First-principles data

We ran r²SCAN on Au14GeSb (Amm2, No. 38) and found that its resistivity × MFP, worst axis is 16.1 ×10⁻¹⁶ Ω m².
We ran r2SCAN+rVV10 on La4GeAs2Te (P2/m, No. 10) and found that its resistivity × MFP, worst axis is 136 ×10⁻¹⁶ Ω m².
We ran r²SCAN on Sr2FeIr2 (Immm, No. 71) and found that its resistivity × MFP, worst axis is 59.4 ×10⁻¹⁶ Ω m² and its transport spin polarisation is -9 %.
When Sc4BiAsSe2 (P2/m, No. 10) is calculated with r²SCAN, the resistivity × MFP, worst axis is 26.9 ×10⁻¹⁶ Ω m².
We ran r2SCAN+rVV10 on Y6IrTe5 (C2/m) and found that its resistivity × MFP, worst axis is 77.4 ×10⁻¹⁶ Ω m² and its transport spin polarisation is -71 %.
We ran r²SCAN on Zr2RhAl (Amm2) and found that its resistivity × MFP, worst axis is 23.6 ×10⁻¹⁶ Ω m².
We ran r2SCAN+rVV10 on SbSe2 (R-3m) and found that its resistivity × MFP, worst axis is 54.5 ×10⁻¹⁶ Ω m².
We ran r²SCAN on Cu4Al3 (R-3, No. 148) and found that its resistivity × MFP, worst axis is 16.4 ×10⁻¹⁶ Ω m².
When TaVB4 (P6/mmm, No. 191) is calculated with r²SCAN, the resistivity × MFP, worst axis is 9.66 ×10⁻¹⁶ Ω m².
When YHf2Pd9 (P4/mmm) is calculated with r²SCAN, the resistivity × MFP, worst axis is 40.6 ×10⁻¹⁶ Ω m².
We ran r²SCAN on InGa2Sn2 (I4/mmm, No. 139) and found that its resistivity × MFP, worst axis is 25.5 ×10⁻¹⁶ Ω m².
We ran r²SCAN on ZrNb2Sn (Cmcm) and found that its resistivity × MFP, worst axis is 25.8 ×10⁻¹⁶ Ω m².